Calculated properties

| crystal | case | method | remark | reactive adsorption energy from the gas (negative if exothermic) [eV] |
|---|---|---|---|---|
| TaCl5 on the unpassivated (10-10) face of wurtzite ZnO | coverage 0.75 per nm², reacted: split into TaCl3 (on O and Zn) and 2 × Cl (on Zn), 2 Ta-Cl bonds opened | r2SCAN+rVV10 | not checked against measurements; other products may be lower | -4.06 |
| GeH4/GaN(10-10) adsorption system with a bare substrate | coverage 1.01 per nm², reacted: split into GeH3 (on N) and H (on Ga), 1 Ge-H bond opened | r2SCAN+rVV10 | not checked against measurements; other products may be lower | -2.04 |
| SiH2Cl2 adsorbed on bare β-Si3N4(10-10) | coverage 0.76 per nm², reacted: split into SiH2Cl (on N) and Cl (on Si), 1 Si-Cl bond opened | rev-vdW-DF2//r2SCAN+rVV10 | not checked against measurements; other products may be lower | -3.92 |
| Hf(NEtMe)4 adsorbed on hydroxylated rutile SnO2(110), with 4.7 terminal OH and 4.7 bridging OH per nm² | coverage 0.58 per nm², reacted: HfC12H33N4 (with H from the surface, on O) | HSE06-D3//r2SCAN+rVV10 | not checked against measurements; depends on the slab's thickness; other products may be lower | -2.30 |
| Ta(NtBu)(NEt2)3 adsorbed on bare rutile TiO2(110) | coverage 0.65 per nm², reacted: split into TaC12H29N3 (on O) and C4H10N (on Ti), 1 Ta-N bond opened | r2SCAN+rVV10 | not checked against measurements; depends on the slab's thickness; other products may be lower | -2.80 |
| CO2/aminated m-HfO2(001) (3.8 μ-NH2 and 3.8 μ-OH per nm²) | coverage 0.95 per nm², reacted: CH2NO2 (with NH2 from the surface, on Hf) | r2SCAN+rVV10 | not checked against measurements; the surface is metastable, as it has a lower form; other products may be lower | -1.24 |